Calculated properties

compound; space group; system; theory; remark; result
gaseous Ru(OAc)⁻; -; quintet, anion of: (acetato)ruthenium; PBE0-D3(BJ)//ωB97X-D3(BJ); the triplet is spin-contaminated, so the true gap may differ much; triplet–quintet electronic energy gap, E(triplet) − E(quintet) 0.38 eV
hexagonal Co; P6₃/mmc, #194; B bound to a monovacancy, ferromagnetic phase, 12 Co in the first coordination shell of B; RPBE; -; "B LVM energy (lowest of 3 modes, fixed host) 14 meV; intermediate ħω of the three localized B modes in a rigid host lattice 14 meV; vibrational quantum hν of B in a rigid host (stiffest of three modes) 21 meV"